Q: What does PBEsol ΔSCF on r2SCAN+rVV10 geometries give for a surface Ru atom (bonded to O and 9 Ru, and to Sn of the adsorbate; 1.1 Å below the adsorbate-free surface's top heavy atom; one of 2 alike) beside reacted Sn(NMe2)4 (split into C6H18N3Sn (on Ru) and C2H6N (on Ru)) on (0001) face of ruthenium with 25% of its hcp hollows filled by oxygen in a 2×2 superstructure (adsorbed at a surface density of 0.99 × 10¹⁴ per cm²) (remark: its lab check passed, but had no case like this; other products may be lower)?
A: The ruthenium 3d5/2 electron binding energy below the Fermi level after calibration against a single experimental peak is 279.95 eV and the XPS chemical shift of Ru 3d5/2 from the substrate component is -0.04 eV.

Q: What does r2SCAN ΔSCF on r2SCAN+rVV10 geometries give for a surface Ru atom (bonded to 6 Al and 4 Ru, and to C of the adsorbate; 0.1 Å above the adsorbate-free surface's top heavy atom) beside reacted COS (split into CO (on Ru) and S (on Al and Ru)) on RuAl(110) (clean surface) (adsorbed at a surface density of 1.00 × 10¹⁴ per cm²) (remark: its lab check passed, but had no case like this; its calibration, in a metal, may not carry over; other products may be lower)?
A: The ruthenium 3d5/2 electron binding energy below the Fermi level after calibration against a single experimental peak is 279.27 eV.